{"compound": "polar orthorhombic (Pca21) ZrO2 with Be on 9.38% of the cation sites and compensating vacancies on 4.69% of the O sites", "system": "stress-free, one quasi-random Zr29Be3O61 cell, single domain, axis 1 the long one and 3 along the polarization as counted from fluorite", "method": "PBEsol", "remark": "not checked against measurements; a more distorted form of the stress-free polar phase is lower", "elastic constant C11 [GPa]": 319, "elastic constant C22 [GPa]": 331, "elastic constant C33 [GPa]": 330, "elastic constant C23 [GPa]": 113, "elastic constant C13 [GPa]": 114, "elastic constant C12 [GPa]": 130}
{"compound": "polar orthorhombic (Pca21) HfO2", "system": "(101) film at 0% biaxial strain, single domain, axis 1 the long one and 3 along the polarization as counted from fluorite", "method": "r2SCAN", "remark": "not checked against measurements", "elastic constant C11 [GPa]": 392, "elastic constant C22 [GPa]": 419, "elastic constant C33 [GPa]": 411, "elastic constant C23 [GPa]": 134, "elastic constant C13 [GPa]": 112, "elastic constant C12 [GPa]": 149}
{"compound": "ZnO in the wurtzite structure", "system": "single-domain (0001) epitaxial film, +2% in-plane biaxial strain", "method": "r2SCAN+rVV10", "remark": "not checked against measurements", "elastic constant C11 [GPa]": 206, "elastic constant C12 [GPa]": 124, "elastic constant C13 [GPa]": 110, "elastic constant C33 [GPa]": 181, "elastic constant C44 [GPa]": 41}
{"compound": "In/Ta co-substituted Pca2₁ HfO2 (In on 6.25% of cation sites, Ta on 6.25% of cation sites)", "system": "fully relaxed (zero stress), one Hf28In2Ta2O64 SQS realization, single ferroelectric domain, Voigt axes 1 ∥ long lattice vector and 3 ∥ P counted from fluorite", "method": "LDA", "remark": "not checked against measurements", "elastic constant C11 [GPa]": 412, "elastic constant C22 [GPa]": 411, "elastic constant C33 [GPa]": 395, "elastic constant C23 [GPa]": 140, "elastic constant C13 [GPa]": 129, "elastic constant C12 [GPa]": 168}
{"compound": "polar orthorhombic (Pca21) ZrO2 with Y on 6.25% of the cation sites and compensating vacancies on 1.56% of the O sites", "system": "(111) film at -1% biaxial strain, one quasi-random Zr30Y2O63 cell, single domain, axis 1 the long one and 3 along the polarization as counted from fluorite", "method": "r2SCAN+rVV10", "remark": "not checked against measurements", "elastic constant C11 [GPa]": 380, "elastic constant C22 [GPa]": 381, "elastic constant C33 [GPa]": 373, "elastic constant C23 [GPa]": 130, "elastic constant C13 [GPa]": 125, "elastic constant C12 [GPa]": 160}
{"compound": "wurtzite BeO with Zn on 41.7% of the cation sites", "system": "stress-free, one quasi-random Be28Zn20O48 cell, single domain", "method": "r2SCAN", "remark": "not checked against measurements", "elastic constant C11 [GPa]": 287, "elastic constant C12 [GPa]": 125, "elastic constant C13 [GPa]": 114, "elastic constant C33 [GPa]": 330, "elastic constant C44 [GPa]": 77}
{"compound": "wurtzite GaN with As on 8.33% of the anion sites", "system": "stress-free, Ga48N44As4 cell, single domain", "method": "HSE06", "remark": "not checked against measurements", "elastic constant C11 [GPa]": 328, "elastic constant C12 [GPa]": 120, "elastic constant C13 [GPa]": 87, "elastic constant C33 [GPa]": 366, "elastic constant C44 [GPa]": 90}
{"compound": "wz-GaN with a cation-site B concentration of 8.33%", "system": "(0001) layer biaxially strained by -3%, one quasi-random Ga44B4N48 structure, one polar domain", "method": "LDA", "remark": "not checked against measurements", "elastic constant C11 [GPa]": 445, "elastic constant C12 [GPa]": 192, "elastic constant C13 [GPa]": 120, "elastic constant C33 [GPa]": 487, "elastic constant C44 [GPa]": 98}
{"compound": "Hf0.5Zr0.5O2 (polar orthorhombic, No. 29) doped with V on 12.5% of cation sites and N on 6.25% of anion sites", "system": "fully relaxed (zero stress), one Hf14Zr14V4O60N4 SQS realization, single ferroelectric domain, Voigt axes 1 ∥ long lattice vector and 3 ∥ P counted from fluorite", "method": "LDA", "remark": "not checked against measurements", "elastic constant C11 [GPa]": 294, "elastic constant C22 [GPa]": 367, "elastic constant C33 [GPa]": 368, "elastic constant C23 [GPa]": 128, "elastic constant C13 [GPa]": 97, "elastic constant C12 [GPa]": 116}
{"compound": "strontium- and zirconium-codoped wurtzite GaN, with 4.17% and 4.17% of cation sites occupied, respectively", "system": "zero stress, one Ga44Sr2Zr2N48 special quasirandom structure (SQS), single-domain", "method": "r2SCAN", "remark": "not checked against measurements", "elastic constant C11 [GPa]": 318, "elastic constant C12 [GPa]": 130, "elastic constant C13 [GPa]": 102, "elastic constant C33 [GPa]": 334, "elastic constant C44 [GPa]": 85}
{"compound": "Sc-substituted polar orthorhombic HfO2 with Sc on 6.25% of cation sites and 1.56% of the O sites vacant to compensate it", "system": "(001)-oriented film, ε = +3% (biaxial), one Hf30Sc2O63 special quasirandom structure, monodomain, x1 along the long cell axis, x3 along P referenced to fluorite", "method": "LDA", "remark": "not checked against measurements", "elastic constant C11 [GPa]": 247, "elastic constant C22 [GPa]": 359, "elastic constant C33 [GPa]": 344, "elastic constant C23 [GPa]": 107, "elastic constant C13 [GPa]": 75, "elastic constant C12 [GPa]": 67}
{"compound": "polar orthorhombic (Pca2_1) ZrO2, Ca on 3.12% of cation sites, compensating O vacancies on 1.56% of O sites, uncompensated O vacancies on 3.12% of O sites", "system": "fully relaxed (zero stress), one Zr31CaO61 SQS realization, single ferroelectric domain, Voigt axes 1 ∥ long lattice vector and 3 ∥ P counted from fluorite", "method": "LDA", "remark": "not checked against measurements", "elastic constant C11 [GPa]": 369, "elastic constant C22 [GPa]": 363, "elastic constant C33 [GPa]": 344, "elastic constant C23 [GPa]": 128, "elastic constant C13 [GPa]": 133, "elastic constant C12 [GPa]": 160}
{"compound": "strontium- and hafnium-codoped wurtzite GaN, with 4.17% and 4.17% of cation sites occupied, respectively", "system": "zero stress, one Ga44Sr2Hf2N48 special quasirandom structure (SQS), single-domain", "method": "HSE06", "remark": "not checked against measurements", "elastic constant C11 [GPa]": 326, "elastic constant C12 [GPa]": 131, "elastic constant C13 [GPa]": 104, "elastic constant C33 [GPa]": 338, "elastic constant C44 [GPa]": 89}
{"compound": "polar orthorhombic (Pca21) ZrO2 with Si on 6.25% of the cation sites", "system": "(111)-oriented film, ε = +1% (biaxial), one Zr30Si2O64 special quasirandom structure, monodomain, x1 along the long cell axis, x3 along P referenced to fluorite", "method": "PBEsol", "remark": "not checked against measurements", "elastic constant C11 [GPa]": 300, "elastic constant C22 [GPa]": 349, "elastic constant C33 [GPa]": 362, "elastic constant C23 [GPa]": 127, "elastic constant C13 [GPa]": 103, "elastic constant C12 [GPa]": 116}
{"compound": "polar orthorhombic (Pca21) HfO2 with Sr on 3.12% of the cation sites and compensating vacancies on 1.56% of the O sites", "system": "(001) film at +2% biaxial strain, one quasi-random Hf31SrO63 cell, single domain, axis 1 the long one and 3 along the polarization as counted from fluorite", "method": "LDA", "remark": "not checked against measurements", "elastic constant C11 [GPa]": 315, "elastic constant C22 [GPa]": 370, "elastic constant C33 [GPa]": 349, "elastic constant C23 [GPa]": 113, "elastic constant C13 [GPa]": 97, "elastic constant C12 [GPa]": 105}
{"compound": "Sc/Ta co-substituted Pca2₁ HfO2 (Sc on 6.25% of cation sites, Ta on 6.25% of cation sites)", "system": "fully relaxed (zero stress), one Hf28Sc2Ta2O64 SQS realization, single ferroelectric domain, Voigt axes 1 ∥ long lattice vector and 3 ∥ P counted from fluorite", "method": "HSE06", "remark": "not checked against measurements", "elastic constant C11 [GPa]": 367, "elastic constant C22 [GPa]": 418, "elastic constant C33 [GPa]": 411, "elastic constant C23 [GPa]": 131, "elastic constant C13 [GPa]": 101, "elastic constant C12 [GPa]": 139}
{"compound": "polar orthorhombic (Pca21) Hf0.5Zr0.5O2 with Ce on 6.25% of the cation sites", "system": "(111) film at 0% biaxial strain, one quasi-random Hf15Zr15Ce2O64 cell, single domain, axis 1 the long one and 3 along the polarization as counted from fluorite", "method": "PBEsol", "remark": "not checked against measurements", "elastic constant C11 [GPa]": 365, "elastic constant C22 [GPa]": 381, "elastic constant C33 [GPa]": 371, "elastic constant C23 [GPa]": 131, "elastic constant C13 [GPa]": 117, "elastic constant C12 [GPa]": 148}
{"compound": "wurtzite AlN with B on 12.5% of the cation sites", "system": "stress-free, one quasi-random Al42B6N48 cell, single domain", "method": "LDA", "remark": "not checked against measurements", "elastic constant C11 [GPa]": 420, "elastic constant C12 [GPa]": 150, "elastic constant C13 [GPa]": 120, "elastic constant C33 [GPa]": 397, "elastic constant C44 [GPa]": 124}
{"compound": "polar orthorhombic (Pca21) HfO2 with Al on 6.25% of the cation sites and compensating vacancies on 1.56% of the O sites, with the dopants filling adjacent cation planes in turn, normal to the polar phase's b axis", "system": "stress-free, Hf30Al2O63 cell, single domain, axis 1 the long one and 3 along the polarization as counted from fluorite", "method": "r2SCAN", "remark": "not checked against measurements", "elastic constant C11 [GPa]": 301, "elastic constant C22 [GPa]": 398, "elastic constant C33 [GPa]": 398, "elastic constant C23 [GPa]": 128, "elastic constant C13 [GPa]": 81, "elastic constant C12 [GPa]": 122}
{"compound": "Si-doped o-ZrO2 (Pca2₁) at 12.5% of the cation sites, with the dopants layered in successive adjacent cation planes perpendicular to a", "system": "at zero stress, Zr28Si4O64 supercell without domain walls, tensor axes: 1 long axis, 3 along P (P = 0 in fluorite)", "method": "HSE06", "remark": "not checked against measurements", "elastic constant C11 [GPa]": 311, "elastic constant C22 [GPa]": 380, "elastic constant C33 [GPa]": 381, "elastic constant C23 [GPa]": 143, "elastic constant C13 [GPa]": 103, "elastic constant C12 [GPa]": 137}
{"compound": "polar orthorhombic (Pca21) HfO2 with Ce on 12.5% of the cation sites", "system": "(111)-oriented film, ε = -2% (biaxial), one Hf28Ce4O64 special quasirandom structure, monodomain, x1 along the long cell axis, x3 along P referenced to fluorite", "method": "LDA", "remark": "not checked against measurements", "elastic constant C11 [GPa]": 429, "elastic constant C22 [GPa]": 416, "elastic constant C33 [GPa]": 400, "elastic constant C23 [GPa]": 158, "elastic constant C13 [GPa]": 161, "elastic constant C12 [GPa]": 189}
{"compound": "wurtzite Ga0.75Sc0.25N with Al on 50% of the cation sites", "system": "stress-free, one quasi-random Al24Sc12Ga12N48 cell, single domain", "method": "LDA", "remark": "not checked against measurements", "elastic constant C11 [GPa]": 319, "elastic constant C12 [GPa]": 153, "elastic constant C13 [GPa]": 131, "elastic constant C33 [GPa]": 247, "elastic constant C44 [GPa]": 92}
{"compound": "wurtzite Zn0.67Mg0.33O doped with Zr (4.17% of cation sites), charge-compensated by cation vacancies (4.17% of cation sites)", "system": "zero stress, one Zn28Mg16Zr2O48 special quasirandom structure (SQS), single-domain", "method": "r2SCAN", "remark": "not checked against measurements", "elastic constant C11 [GPa]": 184, "elastic constant C12 [GPa]": 110, "elastic constant C13 [GPa]": 95, "elastic constant C33 [GPa]": 129, "elastic constant C44 [GPa]": 45}
{"compound": "polar orthorhombic (Pca21) Hf0.5Zr0.5O2 with Ca on 3.12% of the cation sites and compensating vacancies on 1.56% of the O sites", "system": "(001) film at +2% biaxial strain, one quasi-random Zr16Hf15CaO63 cell, single domain, axis 1 the long one and 3 along the polarization as counted from fluorite", "method": "r2SCAN", "remark": "not checked against measurements", "elastic constant C11 [GPa]": 213, "elastic constant C22 [GPa]": 354, "elastic constant C33 [GPa]": 350, "elastic constant C23 [GPa]": 106, "elastic constant C13 [GPa]": 60, "elastic constant C12 [GPa]": 61}
{"compound": "polar orthorhombic (Pca21) HfO2 with Si on 6.25% of the cation sites and uncompensated vacancies on 1.56% of the O sites", "system": "stress-free, one quasi-random Hf30Si2O63 cell, single domain, axis 1 the long one and 3 along the polarization as counted from fluorite", "method": "r2SCAN+rVV10", "remark": "not checked against measurements", "elastic constant C11 [GPa]": 337, "elastic constant C22 [GPa]": 392, "elastic constant C33 [GPa]": 385, "elastic constant C23 [GPa]": 137, "elastic constant C13 [GPa]": 100, "elastic constant C12 [GPa]": 135}
{"compound": "wurtzite AlN with Zn on 8.33% of the cation sites and Zr on 8.33% of the cation sites", "system": "(0001) film at +2% biaxial strain, one quasi-random Al40Zn4Zr4N48 cell, single domain", "method": "r2SCAN+rVV10", "remark": "not checked against measurements", "elastic constant C11 [GPa]": 329, "elastic constant C12 [GPa]": 120, "elastic constant C13 [GPa]": 113, "elastic constant C33 [GPa]": 269, "elastic constant C44 [GPa]": 113}
{"compound": "polar orthorhombic (Pca21) ZrO2 with Er on 6.25% of the cation sites and compensating vacancies on 1.56% of the O sites", "system": "stress-free, one quasi-random Zr30Er2O63 cell, single domain, axis 1 the long one and 3 along the polarization as counted from fluorite", "method": "r2SCAN+rVV10", "remark": "not checked against measurements", "elastic constant C11 [GPa]": 360, "elastic constant C22 [GPa]": 375, "elastic constant C33 [GPa]": 370, "elastic constant C23 [GPa]": 125, "elastic constant C13 [GPa]": 113, "elastic constant C12 [GPa]": 146}
{"compound": "wurtzite AlN with Sc on 33.3% of the cation sites", "system": "(0001) film at -2% biaxial strain, one quasi-random Al32Sc16N48 cell, single domain", "method": "r2SCAN", "remark": "not checked against measurements", "elastic constant C11 [GPa]": 331, "elastic constant C12 [GPa]": 161, "elastic constant C13 [GPa]": 135, "elastic constant C33 [GPa]": 268, "elastic constant C44 [GPa]": 88}
{"compound": "Cr-substituted polar orthorhombic ZrO2 with Cr on 18.8% of cation sites and 4.69% of the O sites vacant to compensate it", "system": "fully relaxed (zero stress), one Zr26Cr6O61 SQS realization, single ferroelectric domain, Voigt axes 1 ∥ long lattice vector and 3 ∥ P counted from fluorite", "method": "r2SCAN+rVV10", "remark": "not checked against measurements; the polar phase is strongly distorted", "elastic constant C11 [GPa]": 275, "elastic constant C22 [GPa]": 361, "elastic constant C33 [GPa]": 346, "elastic constant C23 [GPa]": 122, "elastic constant C13 [GPa]": 95, "elastic constant C12 [GPa]": 120}
{"compound": "wurtzite Al0.75Sc0.25N doped with Zr (6.25% of cation sites), charge-compensated by cation vacancies (2.08% of cation sites)", "system": "zero stress, one Al32Sc12Zr3N48 special quasirandom structure (SQS), single-domain", "method": "r2SCAN", "remark": "not checked against measurements", "elastic constant C11 [GPa]": 302, "elastic constant C12 [GPa]": 150, "elastic constant C13 [GPa]": 124, "elastic constant C33 [GPa]": 219, "elastic constant C44 [GPa]": 105}
{"compound": "wurtzite AlN doped with Hf (18.8% of cation sites), charge-compensated by cation vacancies (6.25% of cation sites)", "system": "zero stress, one Al36Hf9N48 special quasirandom structure (SQS), single-domain", "method": "r2SCAN", "remark": "not checked against measurements", "elastic constant C11 [GPa]": 310, "elastic constant C12 [GPa]": 130, "elastic constant C13 [GPa]": 107, "elastic constant C33 [GPa]": 226, "elastic constant C44 [GPa]": 95}
{"compound": "polar orthorhombic (Pca21) ZrO2 with La on 6.25% of the cation sites, Ce on 3.12% of the cation sites and compensating vacancies on 1.56% of the O sites", "system": "stress-free, one quasi-random Zr29La2CeO63 cell, single domain, axis 1 the long one and 3 along the polarization as counted from fluorite", "method": "LDA", "remark": "not checked against measurements", "elastic constant C11 [GPa]": 358, "elastic constant C22 [GPa]": 364, "elastic constant C33 [GPa]": 366, "elastic constant C23 [GPa]": 133, "elastic constant C13 [GPa]": 132, "elastic constant C12 [GPa]": 152}